Q: What does SevenNet-l3i5 (machine-learned potential) give for SrCaNb2N2O4 (space group I4mm)?
A: The formation energy from the elements is -2.17 eV atom⁻¹.

Task: estimate the PBEsol result for Zr2Au3 (space group P4/nmm).
Answer: formation energy from the elements -0.62 eV atom⁻¹